r2SCAN+U gives NaMgCrCl6 (P-31c) a 300 K effective density of valence-band states N_V of 5.3e+20 cm^-3, a ΔE to next VB (same spin) of 0.00 eV and a depth of the opposite-spin valence-band top below the VBM of 0.29 eV.

r2SCAN+rVV10 gives orthorhombic rubidium gold protactinium telluride RbAuPaTe3 (Cmcm, orthorhombic) a n(Rb 4p) per atom summed over filled states of 6.0, a mean energy of the filled rubidium 4p states measured from the valence band edge of -11.86 eV, a n(Au 5d) per atom summed over filled states of 9.7, a mean energy of the filled gold 5d states measured from the valence band edge of -4.48 eV, a n(Pa 6d) per atom summed over filled states of 2.6 and a n(Pa 5f) per atom summed over filled states of 1.9.